amorphous InGaZnO4 of low density (5.53 g/cm³), Zn atom (bonded to 4 O at 1.91 to 2.03 Å) (the higher in coupling of 2 such), defect-free, quenched sample 1
functional: LAK on r2SCAN geometries
remark: such values missed their lab check; a learned potential made the glass
⁶⁷Zn quadrupole coupling constant (C_Q): -14.1 MHz